bare Cu(111), surface Cu atom (bonded to 9 Cu, and to Cl of the adsorbate; 0.1 Å above the adsorbate-free surface's top heavy atom; one of 4 alike) beside reacted Si2Cl6 (split into Cl5Si2 (on Cu) and Cl (on Cu)), coverage 1.14 per nm² by RPBE ΔSCF on r2SCAN+rVV10 geometries (remark: its lab check passed, but had no case like this; other products may be lower) => Cu 2p3/2 binding energy (referenced to the Fermi level, calibrated to one measured line) 932.60 eV, binding energy offset of the copper 2p3/2 photoemission peak from the substrate's own peak -0.22 eV